DFT results

NaCl-type indium(III) arsenide(110) surface, 12.0 Å thick | PBEsol | DOS near EF (about ±0.2 eV) 0.553 states/eV per atom
C40 titanium disilicide(0001) surface [P6_222, no. 180], 6.5 Å thick | r²SCAN | DOS near EF (about ±0.2 eV) 0.740 states/eV per atom
orthorhombic LaRu2GeN [Cmcm, no. 63] | PBEsol | DOS near EF (about ±0.2 eV) 0.468 states/eV per atom | Voigt–Reuss–Hill shear modulus 71.00 GPa | aggregate Young's modulus Y (VRH) 188.0 GPa | ν (Hill average) 0.324 | speed of sound (longitudinal, polycrystalline) 5.532 km/s | aggregate shear-wave velocity VS 2.822 km/s
Zr2Ru3PdSi3 [Amm2], (010) surface, 16.3 Å film | r2SCAN+D3(BJ) | DOS near EF (about ±0.2 eV) 0.511 states/eV per atom
tetragonal PrMn2Ge2 [I4/mmm, no. 139] | PBEsol (remark: doubtful) | DOS near EF (about ±0.2 eV) 1.572 states/eV per atom | degree of spin polarisation around EF 59.94 %
hexagonal MnPtAl [P6_3/mmc, no. 194] | r²SCAN | DOS near EF (about ±0.2 eV) 0.323 states/eV per atom | degree of spin polarisation around EF -4.53 % | highest spin magnetic moment among all atomic sites 3.855 μB
Ba2Al [P-62m], (10-10) surface, 7.6 Å film | r²SCAN | DOS near EF (about ±0.2 eV) 1.401 states/eV per atom
TaNb2VN4 [P3m1], (11-20) surface, 5.8 Å film | optPBE-vdW | DOS near EF (about ±0.2 eV) 0.594 states/eV per atom | degree of spin polarisation around EF -0.69 % | highest spin magnetic moment among all atomic sites 0.690 μB